Computed values

- MoPt2-type VPt2, (010) plane strained biaxially by -1.5%: HSEsol lowest optical phonon frequency at Γ (imaginary shown as negative) 114.9 cm-1
- MgWRh2 in P4/mmm, no. 123, (100) plane strained biaxially by +3%: DFT (PBEsol) mean density of states in a window of roughly ±0.2 eV centred on EF 0.667 states/eV per atom, average of the two in-plane principal stresses (tension taken as positive) 8.887 GPa
- Mg2PdAg in Fm-3m: r2SCAN meta-GGA ΔEf -0.5 eV/atom
- CsYW2O8 in P-3m1: PBE0 cell volume per atom 22 Å^3/atom
- AlPSSe3 in P1, no. 1: r2SCAN meta-GGA ΔEf -0.5 eV/atom
- HfRu2B2 in I4/mmm, no. 139: DFT (PBEsol) cell volume per atom 12 Å^3/atom
- MgCdSe2 in I-42d: AM05 cell volume per atom 27 Å^3/atom
- Cd3Zn4Se7 in R3, no. 146: PET-OMat-S (machine-learned potential) B0 50 GPa
- TiMo3 in Fm-3m, no. 225: EAM (force field) cell volume per atom 16 Å^3/atom
- Ba3MgO in Pm-3m, no. 221: DFT-LDA Poisson's ratio (Hill) 0.336, vL (polycrystal) 3.401 km s⁻¹, aggregate shear-wave velocity VS 1.691 km s⁻¹, Debye temperature from elastic wave velocities 178.6 K
- SrBrCl in F-43m, no. 216: PET-OMAD-S (machine-learned potential) B0 34 GPa
- Ba2CdBiAs in Cmc21, no. 36: DFT (PBEsol) aggregate shear-wave velocity VS 1.730 km s⁻¹, Debye temperature from elastic wave velocities 175.6 K
- ZnSbAs2 in Cm, no. 8, at the lattice parameters of SnSbAs2: DFT (PBEsol) theoretical energy band gap 0.0 eV
- SrScAgSe3 in Cmcm, no. 63: DFT (PBEsol) lowest optical phonon frequency at Γ (imaginary shown as negative) 43.68 cm-1
- ordered YSc0.5In0.5N2 in Cmmm, no. 65, -3% uniaxial deformation along [010], cell otherwise fixed: RS-DDH theoretical energy band gap 1.5 eV
- Sc2Se2Te in Immm, no. 71, (100) plane strained biaxially by +0.5%: AM05 strain energy per atom 0.419 meV/atom, average of the two in-plane principal stresses (tension taken as positive) 0.506 GPa